DFT results

crystal, system, functional, remark, result
amorphous Al2O3 with 7.2×10¹⁴ OH/cm², "reaction O-H* + Mo(NtBu)2(NMe2)2 → O-Mo(NtBu)2(NMe2)* + HNMe2 (Mo(NtBu)2(NMe2)2 = bis(tert-butylimido)bis(dimethylamido)molybdenum) at a full inhibitor layer of acetylacetone (enol) (bound by Hacac + OH* → C5H7O2* + H2O; 3.6 per nm²), 1.11 nm² periodic slab model", optB88-vdW//r2SCAN+rVV10, "not checked against measurements; a surface atom is drawn up, over an unknown barrier; one patch of a glass that a learned potential made; the slab has a lower form", adsorbed-product state energy with respect to the isolated reactants -0.34 eV; E(separated products) − E(separated reactants) -0.57 eV
elementary step NH3* + I* → NH2* + HI* on Mo(110), -, r2SCAN+rVV10//rev-vdW-DF2, not checked against measurements, reaction energy with each species adsorbed separately 1.76 eV
the reaction SiHI3* → SiI3* + H* on Cu(111), -, optB88-vdW//rev-vdW-DF2, not checked against measurements, reaction energy with each species adsorbed separately -0.95 eV
decomposition of chemisorbed or physisorbed SiFI to surface-bound SiI and F on Ni/Si-terminated NiSi(111), -, optB88-vdW//rev-vdW-DF2, not checked against measurements; the surface itself rearranges; an adsorbate has partly split, reaction energy with each species adsorbed separately -0.74 eV
H/Si(001)-(2×1) with unrebonded SB-type steps, "reaction Cl(g) + H* → HCl(g) (abstraction by a radical) at a surface Si atom at a step's edge, 4.73 nm² simulation cell", HSE06-D3(BJ)//r2SCAN+rVV10, not checked against measurements; other bonds change too, "E(separated products) − E(separated reactants) -1.13 eV; reaction energy to the adsorbed product state, referenced to the separated reactants, before desorption -1.40 eV; product desorption energy 0.27 eV"
"OH-terminated α-cristobalite SiO2(101), 4.9 single SiOH/nm²", "reaction O-H* + HfCp(NMe2)3 → O-Hf(NMe2)3* + CpH (first ligand exchange), 1.63 nm² simulation cell", r2SCAN+rVV10, not checked against measurements; other bonds change too, "E(separated products) − E(separated reactants) -2.06 eV; reaction energy to the adsorbed product state, referenced to the separated reactants, before desorption -1.45 eV"
elementary step SiH2CH3* + * → CH3* + SiH2* on Si-terminated CoSi2(111), -, optB88-vdW//rev-vdW-DF2, not checked against measurements, reaction energy with each species adsorbed separately -0.01 eV
otherwise H-saturated Ge(110), "reaction Br* + H* → HBr(g) (recombinative desorption) at two bonded surface atoms (Ge-Br and Sn-H), 1.36 nm² simulation cell", RPBE//r2SCAN+rVV10, not checked against measurements, "energy of reaction to the separated products 0.98 eV; reaction energy to the adsorbed products, before desorption 1.14 eV; product desorption energy -0.16 eV"
CH2CCCHCHCHCO* → CH2CCCHCHCHC* + O* on Rh(211), -, optB88-vdW//rev-vdW-DF2, not checked against measurements, reaction energy with each species adsorbed separately -0.43 eV
amorphous phase of Zr2Al2O7, "reaction Al-O + HF → Al-F + H-O of one molecule with one Al-O bond, at one 1.75 Å bond of the attacked AlO4 unit, selected for low transition-state energy, the leaving O bound to 2 Al and 1 Zr at 108° and 112° from the bond", r2SCAN on r2SCAN+rVV10 geometries, the same calculation in r2SCAN+rVV10 missed its lab check on reaction energies; a learned potential made the glass; other bonds change too; the search is unsure in glasses with a metal; the molecule falls apart with no barrier; the attacked bond doesn't fully break, product-state energy with the free molecule plus empty glass as the zero of energy (negative = more stable) -0.86 eV
"Si(100)-(2×1), with one H on each dimer atom", "reaction Si-H* + MoCl5 → Si-Cl* + MoHCl4 at a full inhibitor layer of butylphosphonic acid (bound by BuPO3H2 + H* → PC4H10O3* + H2; 5.1 per nm²), less one molecule per cell,, 1.18 nm² cell", optB88-vdW//r2SCAN+rVV10, not checked against measurements, adsorbed-product state energy with respect to the isolated reactants -0.42 eV; E(separated products) − E(separated reactants) 0.59 eV
Si40C44H60 model of a-SiC:H at 42 at% H, "reaction Si-C + HF → Si-F + H-C of one molecule with one Si-C bond, attack at Si in 4-fold C coordination, breaking a typical 1.92 Å bond to C, which has 2 H and 2 Si nearest neighbors and bond angles of 103°, 109° and 120° with that bond", r2SCAN+rVV10, this method missed its lab check on reaction energies; the glass is a bond-switching model, product-state energy with the free molecule plus empty glass as the zero of energy (negative = more stable) -0.16 eV
p-OSG (SiCOH) with 2 CH3 per 3 Si (cell composition Si27C18O45H54), "reaction Si-CH3 + NH3 → Si-NH2 + CH4 of one molecule with one Si-CH3 bond, at a typical Si–C linkage of 1.84 Å, target Si bonded to 3 O and 1 C, leaving C to 3 H and 1 Si, with Si–C–X angles of 111°, 111° and 112°", r2SCAN on r2SCAN+rVV10 geometries, the same calculation in r2SCAN+rVV10 missed its lab check on reaction energies; the glass is a bond-switching model, "energy of reaction (referenced to the free gas and pristine glass, with the byproduct desorbed to the gas phase, negative when favorable) -0.70 eV"
reaction Ru(cyclo[CH2CHCHCHCHCH])(PhEt)* → Ru(PhEt)* + cyclo[CH2CHCHCHCHCH]* on Ru(10-15), PhEt: ethylbenzene, optB88-vdW//rev-vdW-DF2, this method puts whole depositions too far uphill, reaction energy with each species adsorbed separately -0.88 eV
hydroxylated hexagonal La2O3(0001) (10.0 OH/nm²), "reaction SiMe3(NMe2) → SiMe3* + NMe2* (with further changes of bonds; SiMe3(NMe2) = (dimethylamino)trimethylsilane), 1.20 nm² periodic slab model", r2SCAN+rVV10, "not checked against measurements; other bonds change too; the slab has a lower form; the surface has many forms, and lower ones may exist", adsorbed-product state energy with respect to the isolated reactants -1.72 eV
5-fold site of α-AlF3(01-12), "ligand transfer F* + SiCl4 → Cl* + SiFCl3, which hands Cl to a top Al atom (originally bonded to 5 F), in-plane supercell area: 1.92 nm2", RPBE//r2SCAN+rVV10, not checked against measurements; the ligand ends on another atom, energy of reaction between the separated reactants and the separated products -0.05 eV; E_des of the gaseous product -1.00 eV
"decomposition CH2N* → HCN* + H* over Ni-terminated δ-Ni2Si(100), indexed with b < a < c", -, RPBE//rev-vdW-DF2, not checked against measurements, reaction energy with each species adsorbed separately 0.32 eV
"hydroxylated m-ZrO2(-111), OH_br density = 4.5 nm⁻² (br = bridging)", "reaction O-H* + O-Hf(NEtMe)3* → (O)2Hf(NEtMe)2* + HNEtMe (later ligand exchange; following O-H* + Hf(NEtMe)4 → O-Hf(NEtMe)3* + HNEtMe; the grafted Hf is bonded to two O of the surface), 1.33 nm² simulation cell", r2SCAN+rVV10, not checked against measurements; other bonds change too, energy of reaction to the separated products 1.48 eV; product desorption energy 0.61 eV
reaction Al(acac)Cl* → Al(acac)* + Cl* on Al-terminated RuAl(100), acac: acetylacetonate, rev-vdW-DF2, this method puts whole depositions too far uphill, reaction energy with each species adsorbed separately 0.56 eV
non-crystalline SiCN hydrogenated to 39 at.% H (cell formula Si36N22C28H54), "reaction Si-H + H2O → Si-OH + H2 of one molecule with one Si-H bond, at one 1.48 Å bond picked for a low product, with the attacked Si bonded to 2 H, 1 N and 1 C, and the leaving H to 1 Si", r2SCAN on r2SCAN+rVV10 geometries, the same calculation in r2SCAN+rVV10 missed its lab check on reaction energies; the glass is a bond-switching model, "energy of reaction (referenced to the free gas and pristine glass, with the byproduct desorbed to the gas phase, negative when favorable) -1.19 eV"
hydroxylated rutile SnO2(110) with 4.7 terminal OH and 4.7 μ-OH per nm², "reaction O-H* + GaEt3 → O-GaEt2* + C2H6 (first ligand exchange), 1.29 nm² simulation cell", HSE06-D3(BJ)//r2SCAN+rVV10, not checked against measurements; other bonds change too; sensitive to the slab's thickness, "E(separated products) − E(separated reactants) -2.21 eV; reaction energy to the adsorbed product state, referenced to the separated reactants, before desorption -2.47 eV; product desorption energy 0.26 eV"
SiHCl3* → SiCl3* + H* on W(110), -, RPBE//rev-vdW-DF2, not checked against measurements, reaction energy with each species adsorbed separately -2.24 eV
amorphous HfO2 with 6.7×10¹⁴ OH/cm², "reaction O-H* + SiMe2(NMe2)2 → O-SiMe2(NMe2)* + HNMe2 (SiMe2(NMe2)2 = bis(dimethylamino)dimethylsilane), 1.19 nm² periodic slab model", r2SCAN+rVV10, not checked against measurements; one patch of a glass that a learned potential made; other bonds change too, E(separated products) − E(separated reactants) -0.84 eV; by-product desorption energy 0.54 eV
elementary step C2H2_ads → 2 CH_ads at the Si-terminated tetragonal WSi2(112) surface, -, rev-vdW-DF2, not checked against measurements; the surface itself rearranges, reaction energy with each species adsorbed separately -0.70 eV
splitting of chemisorbed or physisorbed CHCHCHC into CHCHC* + CH* on aluminum-terminated θ-CuAl2(001), -, optB88-vdW//rev-vdW-DF2, not checked against measurements, reaction energy with each species adsorbed separately -0.47 eV
elementary step Al(CH3)* + * → Al* + CH3* on Al3Sc(111) (Al/Sc termination), -, rev-vdW-DF2, this method puts whole depositions too far uphill, reaction energy with each species adsorbed separately 0.27 eV
"amorphous Si3N4, surface groups: 4.3 NH2/nm² + 4.3 NH/nm²", "reaction [C5H7O2]* + MoOF4 → F* + [C5H7O2]MoOF3 at a full inhibitor layer of acetylacetone (enol) (bound by Hacac + NH2* → C5H7O2* + NH3; 3.4 per nm²), less one molecule per cell,, 1.16 nm² periodic slab model", optB88-vdW//r2SCAN+rVV10, not checked against measurements; its edge-sharing tetrahedra may be unusually reactive; one patch of a glass that a learned potential made; the slab has a lower form, adsorbed-product state energy with respect to the isolated reactants -0.59 eV; E(separated products) − E(separated reactants) -0.56 eV
"elementary step *SiBrCl2 → *SiBrCl + *Cl on the Si/Ti-terminated (131) facet of TiSi2 (C54 structure, a < b < c)", -, r2SCAN+rVV10//rev-vdW-DF2, not checked against measurements, reaction energy with each species adsorbed separately -1.36 eV
the reaction CH3N* → CH2N* + H* on Si-terminated tetragonal MoSi2(112), -, RPBE//rev-vdW-DF2, not checked against measurements, reaction energy with each species adsorbed separately 0.22 eV
OH-terminated anatase TiO2(001) with 4.7 terminal OH groups per nm², "reaction O-H* + SiCl4 → O-SiCl3* + HCl (first ligand exchange), 1.28 nm² simulation cell", RPBE//r2SCAN+rVV10, not checked against measurements, "E(separated products) − E(separated reactants) 0.05 eV; reaction energy to the adsorbed product state, referenced to the separated reactants, before desorption 0.01 eV; product desorption energy 0.04 eV"
CHC(C)NH2* → CC(C)NH2* + H* on Co(0001), -, RPBE//rev-vdW-DF2, not checked against measurements, reaction energy with each species adsorbed separately 0.16 eV
reaction Ti(N(CH3)2)2(NH3)Cl* → Ti(N(CH3)2)2(NH2)Cl* + H* on N/Ti-terminated TiN(100), -, RPBE//rev-vdW-DF2, this method puts whole depositions too far uphill, reaction energy with each species adsorbed separately -0.38 eV